Y3Ge5 (space group Fdd2), dilute Rh solute by r²SCAN → solution enthalpy ΔH_sol of rhodium -0.64 eV, solution energy of Rh referenced to its chemical potential at saturation 1.03 eV, change in supercell volume due to one Rh atom 4.6 Å^3
Mo4N3 (space group No. 44), isolated Rh impurity by r²SCAN → solution enthalpy ΔH_sol of rhodium 1.01 eV, solution energy of Rh referenced to its chemical potential at saturation 1.39 eV, change in supercell volume due to one Rh atom 0.2 Å^3
MnCo8 (space group I4/mmm), dilute Rh solute by r²SCAN → solution enthalpy ΔH_sol of rhodium -0.33 eV, solution energy of Rh referenced to its chemical potential at saturation 0.06 eV, change in supercell volume due to one Rh atom 1.7 Å^3
Ti8GaN4 (space group No. 87), isolated Rh impurity by r²SCAN → solution enthalpy ΔH_sol of rhodium -1.38 eV, solution energy of Rh referenced to its chemical potential at saturation -0.09 eV, change in supercell volume due to one Rh atom -2.7 Å^3
ZrScN2 (space group No. 123), isolated Rh impurity by GGA-PBEsol → solution enthalpy ΔH_sol of rhodium 2.54 eV, solution energy of Rh referenced to its chemical potential at saturation 2.73 eV, change in supercell volume due to one Rh atom -0.2 Å^3
TaNbW (space group Fmm2), dilute Rh solute by r²SCAN → solution enthalpy ΔH_sol of rhodium -1.09 eV, solution energy of Rh referenced to its chemical potential at saturation 0.37 eV, change in supercell volume due to one Rh atom -4.7 Å^3
Hf5ZrN6 (space group C2/m), dilute Rh solute by r²SCAN → solution enthalpy ΔH_sol of rhodium 1.24 eV, solution energy of Rh referenced to its chemical potential at saturation 1.76 eV, change in supercell volume due to one Rh atom 3.3 Å^3